Simulation summary

## electron-attachment-induced fragmentation of vapor-phase InFI2 into InI2⁻ and neutral F
ωB97M-V//ωB97X-D3(BJ) results
remark: not checked against measurements
thermodynamic threshold (T = 0 K): 1.18 eV

## amorphous Si3N4 surface with 4.3 NH2 nm⁻² and 4.3 NH nm⁻², reaction [C5H7O2]* + Hf(NMe2)4 → NMe2* + [C5H7O2]Hf(NMe2)3 (Hf(NMe2)4 = tetrakis(dimethylamido)hafnium) at a full inhibitor layer of acetylacetone (enol) (bound by Hacac + NH2* → C5H7O2* + NH3; 3.4 per nm²), surface cell area 1.16 nm²
r2SCAN+rVV10 results
remark: not checked against measurements; from a constrained structure, not a true saddle; its edge-sharing tetrahedra may be unusually reactive; one patch of a glass that a learned potential made; other bonds change too; the slab has a lower form
TS energy relative to separated reactants: 4.51 eV
energy barrier with respect to the adsorbed state: 5.55 eV